Relaxed structures from a DFT study of an ordered monolayer of the carboxylic acid C5H10O2 (R-COOH → RCOO* + ½ H2, R = butyl) on bare β-Mo2N(001)

They can include metastable forms, forms that only their symmetry keeps from distorting, and reference structures, such as a clean host or a free molecule. Many lattices were held, and may come from another functional. Learned potentials proposed many of the starting structures, and made any amorphous part.

A slab (5 C, 9 H, 8 Mo, 4 N and 2 O atoms), relaxed in rev-vdW-DF2 with the first 6 atoms held:
28
Lattice="3.0036 -3.0036 0 3.0036 3.0036 0 0 0 36" pbc="T T F"
Mo 3.004 0 1
N 1.502 -1.502 1.111
Mo 0 0 1.221
Mo 1.502 1.502 2.975
N 3.004 0 3.085
Mo 1.502 -1.502 3.196
N 1.503 1.499 5.039
Mo 6 -0.005 5.139
Mo 2.987 0 5.32
Mo 1.548 -1.478 7.006
Mo 4.408 -1.467 7.118
N 2.991 2.945 7.226
O 1.796 -1.279 9.09
O 4.064 -1.218 9.185
C 2.902 -1.075 9.704
H 2.678 0.618 10.842
C 2.774 -0.461 11.074
H 1.8 -0.768 11.49
H 4.863 -0.378 11.627
C 3.897 -0.663 12.085
H 3.978 -1.731 12.353
H 3.569 1.231 13.061
C 3.643 0.166 13.346
H 2.651 -0.102 13.756
H 5.703 0.266 14.069
C 4.697 0.004 14.439
H 4.738 -1.033 14.808
H 4.479 0.656 15.3

A slab (5 C, 9 H, 8 Mo, 4 N and 2 O atoms), relaxed in rev-vdW-DF2 with the first 6 atoms held:
28
Lattice="3.0036 -3.0036 0 3.0036 3.0036 0 0 0 36" pbc="T T F"
Mo 3.004 0 1
N 1.502 -1.502 1.111
Mo 0 0 1.221
Mo 1.502 1.502 2.975
N 3.004 0 3.085
Mo 1.502 -1.502 3.196
N 4.503 -1.504 5.038
Mo 2.995 2.996 5.141
Mo 3.008 -0.013 5.316
Mo 1.529 -1.449 7.011
Mo 1.532 1.399 7.119
N 5.937 -0.018 7.226
O 1.575 -1.204 9.096
O 1.564 1.066 9.205
C 1.388 -0.097 9.717
H 2.715 2.665 10.871
C 0.792 -0.227 11.092
H 4.117 1.806 11.505
H 3.703 -1.142 11.647
C 0.992 0.897 12.101
H 2.06 0.983 12.365
H 5.111 0.565 13.087
C 3.174 -2.366 13.366
H 0.439 -0.357 13.77
H 3.08 -0.31 14.098
C 3.343 -1.317 14.463
H 4.383 -1.279 14.825
H 2.696 -1.539 15.327

A slab (5 C, 9 H, 8 Mo, 4 N and 2 O atoms), relaxed in rev-vdW-DF2 with the first 6 atoms held:
28
Lattice="3.0036 -3.0036 0 3.0036 3.0036 0 0 0 36" pbc="T T F"
Mo 3.004 0 1
N 1.502 -1.502 1.111
Mo 0 0 1.221
Mo 1.502 1.502 2.975
N 3.004 0 3.085
Mo 1.502 -1.502 3.196
N 1.502 1.499 5.034
Mo 2.998 2.995 5.146
Mo 2.99 0.004 5.319
Mo 1.552 -1.48 7.025
Mo 4.401 -1.471 7.116
N 2.989 2.93 7.229
O 1.805 -1.474 9.149
O 4.077 -1.41 9.168
C 2.936 -1.633 9.723
H 3.115 2.673 10.849
C 3.009 -2.257 11.089
H 3.967 -1.953 11.542
H 3.909 0.64 11.588
C 4.86 0.935 12.069
H 1.759 -1.003 12.337
H 2.177 2.047 13.053
C 5.098 0.108 13.335
H 3.08 -2.624 13.759
H 3.028 0.015 14.027
C 4.029 0.268 14.414
H 3.989 1.304 14.788
H 4.231 -0.391 15.273

A slab (10 C, 18 H, 24 Mo, 12 N and 4 O atoms), relaxed in rev-vdW-DF2 with the first 18 atoms held:
68
Lattice="-3.0036 9.0108 0 -6.0072 0 0 0 0 36" pbc="T T F"
Mo -3.004 0 1
Mo -6.007 3.004 1
Mo -3.004 6.007 1
N -1.502 1.502 1.111
N -4.505 4.505 1.111
N -7.509 7.509 1.111
Mo 0 0 1.221
Mo -3.004 3.004 1.221
Mo -6.007 6.007 1.221
Mo -4.505 1.502 2.975
Mo -1.502 4.505 2.975
Mo -4.505 7.509 2.975
N -3.004 0 3.085
N -6.007 3.004 3.085
N -3.004 6.007 3.085
Mo -1.502 1.502 3.196
Mo -4.505 4.505 3.196
Mo -7.509 7.509 3.196
N -4.505 1.496 5.044
N -4.507 7.512 5.036
Mo -6.006 0.012 5.133
N -1.502 4.506 5.079
Mo -3.02 2.989 5.184
Mo -5.982 6.024 5.18
Mo -3.003 0.015 5.335
Mo -6.005 3.004 5.314
Mo -3.005 6.03 5.313
Mo -1.517 1.445 7.037
Mo -4.534 4.471 7.033
Mo -7.529 7.492 6.978
Mo -4.514 1.615 7.136
Mo -7.521 4.559 7.061
Mo -4.535 7.541 7.118
N -5.95 0 7.222
N -2.938 3.038 7.297
N -6.009 6.022 7.322
O -4.693 4.219 9.125
O -1.776 1.131 9.155
O -4.708 1.95 9.22
O -4.702 7.875 9.162
H -7.198 7.612 9.459
C -4.924 9.006 9.721
C -4.687 3.109 9.765
H -2.991 5.939 10.078
H -7.355 5.279 10.333
C -7.473 7.441 10.529
C -2.07 6.046 10.671
H -8.225 8.217 10.759
C -5.466 8.94 11.134
H -5.54 6.785 11.232
H -3.1 0.813 11.287
C -4.678 3.204 11.272
C -6.225 7.634 11.397
H -6.734 2.587 11.528
H -4.809 4.264 11.542
H -3.669 2.907 11.619
H -5.562 1.276 11.697
H -2.314 5.828 11.727
H -1.613 0.022 11.834
C -5.742 2.336 11.949
H -6.525 7.605 12.462
C -5.755 2.527 13.466
H -5.916 3.598 13.692
H -1.821 1.932 13.789
H -4.757 2.276 13.873
H -0.647 0.612 14.004
C -0.814 1.689 14.168
H -0.815 1.863 15.255

A slab (10 C, 18 H, 24 Mo, 12 N and 4 O atoms), relaxed in rev-vdW-DF2 with the first 18 atoms held:
68
Lattice="-3.0036 9.0108 0 -6.0072 0 0 0 0 36" pbc="T T F"
Mo -3.004 0 1
Mo -6.007 3.004 1
Mo -3.004 6.007 1
N -1.502 1.502 1.111
N -4.505 4.505 1.111
N -7.509 7.509 1.111
Mo 0 0 1.221
Mo -3.004 3.004 1.221
Mo -6.007 6.007 1.221
Mo -4.505 1.502 2.975
Mo -1.502 4.505 2.975
Mo -4.505 7.509 2.975
N -3.004 0 3.085
N -6.007 3.004 3.085
N -3.004 6.007 3.085
Mo -1.502 1.502 3.196
Mo -4.505 4.505 3.196
Mo -7.509 7.509 3.196
N -4.506 1.496 5.041
N -4.498 7.511 5.038
N -1.506 4.511 5.074
Mo -9.004 8.997 5.137
Mo -3.027 2.996 5.183
Mo -5.988 6.027 5.175
Mo -3.014 0.006 5.327
Mo -6.004 3.01 5.321
Mo -3.008 6.026 5.318
Mo -1.487 1.5 6.955
Mo -4.53 4.466 7.036
Mo -7.476 7.534 7.049
Mo -4.53 1.58 7.123
Mo -1.536 4.53 7.067
Mo -4.583 7.55 7.127
N -6.004 0 7.238
N -2.95 2.994 7.32
N -6.008 5.976 7.279
O -4.893 4.161 9.126
O -4.891 1.894 9.177
O -7.158 7.74 9.165
O -4.89 7.841 9.173
H -7.485 4.609 9.576
C -5.074 3.042 9.715
C -6.034 7.867 9.757
H -3.595 5.526 10.497
H -2.259 3.362 10.569
C -1.76 4.349 10.625
C -5.597 3.056 11.135
C -2.722 5.412 11.153
H -2.227 6.392 11.207
H -6.12 2.101 11.3
H -5.906 5.172 11.347
C -6.005 8.064 11.258
H -8.104 8.576 11.315
C -6.492 4.248 11.464
H -5.033 8.517 11.514
H -4.014 0.918 11.606
H -5.993 7.054 11.709
H -4.72 3.055 11.81
C -7.173 8.862 11.834
H -3.071 5.149 12.168
H -6.773 4.182 12.532
C -7.325 8.661 13.343
H -0.43 0.17 13.44
H -7.468 7.582 13.544
H -5.345 1.523 13.815
C -5.489 0.437 13.937
H -6.386 8.945 13.854
H -5.608 0.236 15.013

A slab (10 C, 18 H, 24 Mo, 12 N and 4 O atoms), relaxed in rev-vdW-DF2 with the first 18 atoms held:
68
Lattice="-3.0036 9.0108 0 -6.0072 0 0 0 0 36" pbc="T T F"
Mo -3.004 0 1
Mo -6.007 3.004 1
Mo -3.004 6.007 1
N -1.502 1.502 1.111
N -4.505 4.505 1.111
N -7.509 7.509 1.111
Mo 0 0 1.221
Mo -3.004 3.004 1.221
Mo -6.007 6.007 1.221
Mo -4.505 1.502 2.975
Mo -1.502 4.505 2.975
Mo -4.505 7.509 2.975
N -3.004 0 3.085
N -6.007 3.004 3.085
N -3.004 6.007 3.085
Mo -1.502 1.502 3.196
Mo -4.505 4.505 3.196
Mo -7.509 7.509 3.196
N -1.508 4.516 5.042
N -4.506 1.501 5.076
Mo -6.019 6.009 5.124
N -4.506 7.504 5.05
Mo -2.978 3.017 5.183
Mo -3.027 8.985 5.182
Mo -6.006 3.013 5.312
Mo -3.01 6.003 5.328
Mo -6.018 8.997 5.317
Mo -1.48 1.542 7.024
Mo -4.505 4.522 6.966
Mo -7.457 7.537 7.024
Mo -4.535 1.498 7.057
Mo -1.509 4.413 7.13
Mo -4.529 7.537 7.14
N -6.018 5.969 7.214
N -3.08 2.988 7.316
N -3.01 9.008 7.31
O -1.364 1.787 9.139
O -7.187 7.765 9.107
O -7.234 4.054 9.188
O -4.919 7.734 9.201
C -6.077 7.846 9.738
C -1.344 2.907 9.754
H -3.689 3.855 10.041
H -5.59 5.123 10.955
C -3.773 3.94 11.143
H -4.104 6.075 11.146
H -4.372 0.89 11.184
C -6.144 8.116 11.222
C -1.468 2.893 11.259
H -8.285 8.399 11.348
H -4.266 3.011 11.485
H -1.924 4.993 11.477
C -4.621 5.158 11.475
H -5.2 8.609 11.513
H -1.846 1.904 11.563
H -6.462 2.996 11.682
H -6.149 7.138 11.734
C -7.365 8.913 11.68
C -2.374 4.023 11.75
H -4.807 5.238 12.561
H -2.437 3.993 12.853
C -4.36 0.065 13.202
H -0.497 0.404 13.418
H -5.536 1.895 13.387
H -3.42 0.557 13.519
C -5.551 0.853 13.743
H -7.347 8.07 13.663
H -5.55 0.879 14.844
